DFT results

Task: estimate the r²SCAN result for a chemically disordered alloy of V3Ge0.25As0.75 [No. 223].
Answer: mean nearest neighbour distances (V–Ge) 2.64 Å and mean nearest neighbour distances (V–As) 2.63 Å